Computed values

hexagonal La₂O₃, N_O-Zr_La associate, charge +3, spin 1/2, on the O site with 4 La at a mean 2.39 Å, about C1 symmetry, nucleus: La with 7 O at 2.32 to 2.75 Å and 1 N at 3.26 Å, 3.26 Å from the atom with the most spin; HSE06 hybrid DFT (remark: the isotropic part lacks core polarization); ¹³⁹La Fermi contact hyperfine coupling: 12.8 MHz; ¹³⁹La dipolar hyperfine term A_dip (A∥ = A_iso + 2A_dip): 5.42 MHz